First-principles data

PBEsol ΔSCF on HSE06 geometries run on bilayer of a-Al2O3 on top of a-InGaZn4O7, Al atom (bonded to 5 O at 1.80 to 1.98 Å; 2.0 Å from the defect's centre; at the interface) at an O vacancy (charge +2; 0.1 Å into the amorphous Al2O3 from the interface) in a stack (remark: atoms' shifts narrowly missed their lab check; one small model of the interface; includes a wider rearrangement of the stack; the frozen core made Al's shifts 12% off in test molecules) finished: Al 2p CLS vs. the same atom with the defect absent = 0.78 eV, Al 2p chemical shift due to initial-state effects, relative to the same atom in the defect-free system = 0.85 eV, final-state component of the Al 2p CLS vs. the same atom in the defect-free cell = -0.07 eV
PBEsol ΔSCF on r2SCAN geometries run on bixbyite yttrium oxide, aluminum atom occupying an yttrium lattice site paired with an aluminum atom occupying an yttrium lattice site, charge 0, on the Y site with 6 O at 2.25 to 2.33 Å and the Y site with 6 O at 2.28 Å, atom: Al with 4 O at 1.82 to 1.89 Å, part of the defect (remark: such values missed their lab check, which had only other elements) finished: Al 2p core-level binding energy shift relative to substitutional Al on the Y site in charge state 0 = -0.33 eV
PBEsol ΔSCF on HSE06 geometries run on Ge(001) with an overlayer of Al2O3, Al atom (bonded to 5 O at 1.79 to 1.98 Å; 3.4 Å from the defect's centre; 2.9 Å into the amorphous Al2O3 from the interface) at a Ge dangling bond (backed by three Ge) (charge +1; 0.3 Å into the Ge from the interface) in a stack (remark: atoms' shifts narrowly missed their lab check; one small model of the interface; includes a wider rearrangement of the stack; the frozen core made Al's shifts 12% off in test molecules) finished: Al 2p CLS vs. the same atom with the defect absent = 0.95 eV, Al 2p chemical shift due to initial-state effects, relative to the same atom in the defect-free system = 1.11 eV, final-state component of the Al 2p CLS vs. the same atom in the defect-free cell = -0.16 eV
LAK ΔSCF on r2SCAN geometries run on HfO2 (amorphous) contacted on both sides by Ti3AlC(001), Al atom (bonded to 1 N at 1.84 Å and 7 Ti at 2.79 to 3.17 Å; bonded to the added N; in the electrode's outer plane) at N on O's site (1.6 Å into the amorphous HfO2 from the electrode's outer plane) in a stack (remark: atoms' shifts narrowly missed their lab check; one small model of the interface; the stack's own moments are left out; the frozen core made Al's shifts 12% off in test molecules) finished: Al 2p XPS peak shift on the binding-energy scale, measured from the mean position inside the defect-free electrode = 0.23 eV
HSE06 ΔSCF run on amorphous HfO2 on amorphous Al2O3, Al atom (bonded to 5 O at 1.80 to 2.00 Å; 2.6 Å from the defect's centre; 3.3 Å into the amorphous Al2O3 from the interface) at an O vacancy (charge +2; 3.1 Å into the amorphous Al2O3 from the interface) in a stack (remark: atoms' shifts narrowly missed their lab check; one small model of the interface; atoms move off their sites; the defect has rebonded away from its first site; the frozen core made Al's shifts 12% off in test molecules) finished: Al 2p CLS vs. the same atom with the defect absent = 1.23 eV
HSE06 ΔSCF on r2SCAN geometries run on 2H-aluminum nitride, germanium atom occupying an aluminum lattice site paired with a sulfur atom occupying a nitrogen lattice site, charge 0, atom: Al with 3 N at 1.85 to 1.86 Å and 1 S at 2.25 Å, 2.2 Å from the defect (remark: such values missed their lab check, which had only other elements) finished: Al 2p binding energy shift with respect to the pristine bulk = 0.28 eV
r2SCAN ΔSCF run on 4H-silicon carbide, aluminum atom occupying a silicon lattice site paired with a fluorine atom occupying a carbon lattice site, 4H polytype, charge 0, on the C site with 4 Si at 1.89 Å and the Si site with 4 C at 1.89 to 1.90 Å, atom: Al with 1 F at 1.85 Å and 3 C at 1.93 to 1.95 Å, part of the defect (remark: such values missed their lab check, which had only other elements) finished: Al 2p core-level binding energy shift relative to substitutional Al on the Si site in charge state -1 = 1.47 eV, initial-state Al 2p binding-energy shift with respect to the Al_Si defect with charge -1 = 1.36 eV, final-state component of the Al 2p CLS (vs. Al_Si with q = -1) = 0.11 eV
r2SCAN ΔSCF run on α-gallium nitride, aluminum atom occupying a gallium lattice site paired with a lithium atom occupying a gallium lattice site, charge -2, atom: Al with 4 N at 1.82 to 1.91 Å, part of the defect (remark: such values missed their lab check, which had only other elements) finished: Al 2p core-level binding energy shift relative to substitutional Al on the Ga site in charge state 0 = -1.02 eV, initial-state Al 2p binding-energy shift with respect to the Al_Ga defect with charge 0 = -1.02 eV, final-state component of the Al 2p CLS (vs. Al_Ga with q = 0) = 0.00 eV